First-principles data

r2SCAN on HSE06 geometries predicts that Rh substituting for Mg in cubic MgO (Fm-3m) (charge -1, spin 1, about Oh symmetry, nucleus: O with 5 Mg at 1.97 to 2.09 Å and 1 Rh at 2.28 Å, 2.28 Å from the atom with the most spin, mean of 6 alike) has a quadrupole coupling eQVzz/h of ¹⁷O of -0.93 MHz and a net spin on the atom (in its Voronoi cell) of 0.061 electrons. r2SCAN on HSE06 geometries predicts that a Mg–Ta defect pair (Mg_Zr–Ta_Zr) in monoclinic ZrO2 (charge 0, spin 1/2, about C1 symmetry, nucleus: O with 2 Zr at 2.02 Å and 1 Mg at 2.12 Å, 2.73 Å from the atom with the most spin) (remark: this charge is never the stable one) has a quadrupole coupling eQVzz/h of ¹⁷O of 1.26 MHz and a net spin on the atom (in its Voronoi cell) of 0.053 electrons. DD-PBE0 on HSE06 geometries predicts that a Si–Si defect pair (Si_Hf–Si_Hf) in monoclinic HfO2 (charge +1, spin 1/2, about C1 symmetry, nucleus: O with 3 Hf at 2.02 to 2.17 Å, 4.8 Å from the atom with the most spin) (remark: the sign means little, as η is near 1) has a quadrupole coupling eQVzz/h of ¹⁷O of -0.60 MHz. r2SCAN on HSE06 geometries gives La on Hf's site next to interstitial H in HfSiO4 (I41/amd) (charge +2, spin 1, about C1 symmetry, nucleus: O with 1 Si at 1.66 Å and 2 Hf at 2.19 to 2.29 Å, 2.25 Å from the atom with the most spin) (remark: the defect's images may have set the spin's place) a quadrupole coupling eQVzz/h of ¹⁷O of 3.91 MHz and a net spin on the atom (in its Voronoi cell) of 0.333 electrons. PBEsol on HSE06 geometries gives Ta at an interstitial site in alpha-Al2O3 (R-3c) (charge 0, spin 1/2, about C1 symmetry, nucleus: O with 3 Al at 1.81 to 1.93 Å and 1 Ta at 2.18 Å, 2.18 Å from the atom with the most spin) (remark: the sign means little, as η is near 1) a quadrupole coupling eQVzz/h of ¹⁷O of -1.31 MHz. r2SCAN on HSE06 geometries predicts that a Si–vacancy defect pair (Si_Ge–V_Ge) in argutite (GeO2) (charge -3, spin 1/2, about C1 symmetry, nucleus: O with 1 Si at 1.80 Å and 2 Ge at 1.90 to 1.96 Å, 2.32 Å from the atom with the most spin) has a quadrupole coupling eQVzz/h of ¹⁷O of 5.45 MHz and a net spin on the atom (in its Voronoi cell) of 0.135 electrons. r2SCAN on HSE06 geometries gives a La–Ta defect pair (La_Zr–Ta_Hf) in HfZrO4 (Pc) (polar orthorhombic phase, Hf and Zr in alternate (001) planes, charge -1, spin 1/2, about C1 symmetry, nucleus: O with 1 Ta at 2.05 Å, 1 Zr at 2.15 Å and 1 Hf at 2.17 Å, 2.05 Å from the atom with the most spin) a quadrupole coupling eQVzz/h of ¹⁷O of 2.42 MHz and a net spin on the atom (in its Voronoi cell) of 0.038 electrons.